Within r²SCAN, Mn4C [Pm-3m] is found to have an atomic volume of 12.8 A^3/atom.
rock-salt titanium carbide [Fm-3m] (double counting: fixed, bands: r2scan, kelvin: 600) was studied in r2SCAN+DMFT at 600 K with a fixed double counting, paramagnetic, where its gap in the paramagnetic DMFT spectral function equals 0.0 eV, its ratio of the DMFT effective mass to the band mass equals 1.04, its DMFT persistent local moment equals 0.00 Bohr magnetons and its instantaneous local moment (DFT+DMFT) equals 1.469 Bohr magnetons.
FeSi-type GeRu was studied in HSE, where its atomic volume equals 14.1 A^3/atom.
Within r²SCAN, a (10-12)-oriented C2NTi3 surface [P-3m1] is found to have a work function of 3.68 eV.
Within r2SCAN+U, manganese metastannate [R3c] is found to have an enthalpy of formation of -1.97 eV per atom.
Within r2SCAN+rVV10, Mg3ZnS4 [P-43m] is found to have an atomic volume of 21.7 A^3/atom.
Within r²SCAN, Ba2Nb2O7 [Cmcm] is found to have a density ρ of 5.89 g cm⁻³, an E_compound − E_competing phases of 13 meV atom⁻¹ and a crystal binding energy relative to isolated atoms of 6.52 eV per atom.
a (11-1)-oriented O8SnTi3 surface [P2] was studied in r²SCAN, where its E_surf equals 1.18 J m⁻².
Within r²SCAN, Ag2GeS2Te [Imm2] is found to have a modulus of rigidity (G) of 14 GPa and a Young's modulus (Y) of 38 GPa.
The (211) surface of Co2TaAl [Fm-3m] was studied in r²SCAN, where its E_surf equals 3.13 J m⁻².
Within r²SCAN, a (10-14)-oriented LiO6RuSr3 surface [R-3c] is found to have an E_surf of 1.19 J m⁻².
Within r²SCAN, Ca6FeSb2 [P-62m] is found to have a density ρ of 3.19 g cm⁻³, an E_compound − E_competing phases of 172 meV atom⁻¹, a crystal binding energy relative to isolated atoms of 3.01 eV per atom and a total density of states (TDOS) at E_F of 0.12 per eV per atom.
CdZnTeSe [R3m] was studied in G₀W₀@r2SCAN (with r2SCAN's spin-orbit coupling added), where its calculated smallest direct gap from G0W0 with spin-orbit coupling equals 1.68 eV and its calculated G0W0+SOC direct–fundamental gap difference equals 0.00 eV.
Within r2SCAN+rVV10, BiBrO2Ra [Cmcm] is found to have a modulus of rigidity (G) of 19 GPa and a Young's modulus (Y) of 50 GPa.
Ba2HfTiO6 [P4mm] was studied in r²SCAN, where its density ρ equals 7.19 g cm⁻³, its E_compound − E_competing phases equals 2 meV atom⁻¹ and its crystal binding energy relative to isolated atoms equals 6.75 eV per atom.
M23C6-type C6Cr21Mo2 was studied in r²SCAN (remark: the magnetic order is undecided), where its net spin moment equals 0.04 Bohr magnetons per atom.